Simulation summary

* AsIn6P5 in #21, neutral missing P atom (site 2 of 3), 24-atom cell: r2SCAN mean radial displacement of the defect's first coordination shell (positive outward) -0.217 Å, largest displacement of a host atom 0.394 Å
* B2SbAs in P-4m2, neutral As vacancy, 32-atom cell: PBEsol mean radial displacement of the defect's first coordination shell (positive outward) 0.213 Å, largest displacement of a host atom 0.222 Å
* AlBN2 in #156, neutral missing N atom (next to 1 Al and 3 B), 36-atom cell: PBEsol mean radial displacement of the defect's first coordination shell (positive outward) 0.125 Å, largest displacement of a host atom 0.574 Å
* Ge2SbScTe5 in #156, neutral Sb-on-Sc antisite, 36-atom cell: rev-vdW-DF2 mean radial displacement of the defect's first coordination shell (positive outward) 0.107 Å, largest displacement of a host atom 0.204 Å
* MnP-type PdGe in Pnma, neutral Ge-on-Pd antisite, 32-atom cell: r2SCAN mean radial displacement of the defect's first coordination shell (positive outward) 0.061 Å, largest displacement of a host atom 0.175 Å
* AlMo6Si in #200, neutral Mo-on-Al antisite, 32-atom cell: PBE mean radial displacement of the defect's first coordination shell (positive outward) 0.015 Å, largest displacement of a host atom 0.018 Å
* CHf2Sn MAX phase in #194, neutral missing Sn atom, 32-atom cell: r2SCAN mean radial displacement of the defect's first coordination shell (positive outward) -0.014 Å, largest displacement of a host atom 0.062 Å
* In3P2As in P3m1, neutral As vacancy, 24-atom cell: PBEsol mean radial displacement of the defect's first coordination shell (positive outward) -0.192 Å, largest displacement of a host atom 0.339 Å
* C3MoSi2 in #156, neutral missing Mo atom (site 1 of 2), 48-atom cell: r2SCAN mean radial displacement of the defect's first coordination shell (positive outward) 0.138 Å, largest displacement of a host atom 0.210 Å
* MoS2Te2V in #156, neutral Mo-on-vanadium antisite, 24-atom cell: PBE+D3(BJ) mean radial displacement of the defect's first coordination shell (positive outward) 0.047 Å, largest displacement of a host atom 0.048 Å
* Hf4N5Zr in #166, neutral missing Hf atom (site 1 of 2), 40-atom cell: PBEsol mean radial displacement of the defect's first coordination shell (positive outward) 0.094 Å, largest displacement of a host atom 0.096 Å
* Cd2O7Zn5 in #160, neutral missing O atom (site 6 of 7), 42-atom cell: PBE mean radial displacement of the defect's first coordination shell (positive outward) -0.137 Å, largest displacement of a host atom 0.441 Å
* K3Au3Sb2 in R-3m, neutral Sb vacancy, 32-atom cell: PBEsol mean radial displacement of the defect's first coordination shell (positive outward) 0.116 Å, largest displacement of a host atom 0.408 Å
* MoN2W in #194, neutral missing N atom, 32-atom cell: PBEsol mean radial displacement of the defect's first coordination shell (positive outward) -0.014 Å, largest displacement of a host atom 0.076 Å
* SnSi7 in Pmm2, neutral Sn vacancy, 32-atom cell: PBE mean radial displacement of the defect's first coordination shell (positive outward) -0.354 Å, largest displacement of a host atom 0.637 Å
* Si3Sn in #160, neutral missing Sn atom, 28-atom cell: PBEsol mean radial displacement of the defect's first coordination shell (positive outward) -0.598 Å, largest displacement of a host atom 0.761 Å
* TiSiTaC3 in Imm2, neutral Ta vacancy, 30-atom cell: PBE mean radial displacement of the defect's first coordination shell (positive outward) 0.152 Å, largest displacement of a host atom 0.175 Å
* Bi6Se5Te in #156, neutral Se-on-Bi antisite (site 1 of 6), 36-atom cell: PBE+D3(BJ) mean radial displacement of the defect's first coordination shell (positive outward) -0.026 Å, largest displacement of a host atom 0.063 Å
* α-Ge3N4, neutral missing N atom (site 1 of 4), 28-atom cell: PBEsol mean radial displacement of the defect's first coordination shell (positive outward) -0.076 Å, largest displacement of a host atom 0.128 Å
* HgMg3O4 in #65, neutral missing Hg atom, 32-atom cell: PBE mean radial displacement of the defect's first coordination shell (positive outward) 0.043 Å, largest displacement of a host atom 0.126 Å
* GeHf4Ni4Si3 in #215, neutral Ni-on-Hf antisite (site 1 of 2), 24-atom cell: PBE mean radial displacement of the defect's first coordination shell (positive outward) -0.081 Å, largest displacement of a host atom 0.081 Å
* AlIn3N4 in #156, neutral missing N atom (site 4 of 4), 32-atom cell: PBEsol mean radial displacement of the defect's first coordination shell (positive outward) -0.075 Å, largest displacement of a host atom 0.093 Å
* Al2Cu3Ru3 in #166, neutral Ru-on-Cu antisite (next to 2 Cu and 6 Ru), 32-atom cell: LDA mean radial displacement of the defect's first coordination shell (positive outward) 0.042 Å, largest displacement of a host atom 0.111 Å
* 2H-MoTe2 in P63/mmc, neutral Mo vacancy, 24-atom cell: rVV10 mean radial displacement of the defect's first coordination shell (positive outward) -0.053 Å, largest displacement of a host atom 0.075 Å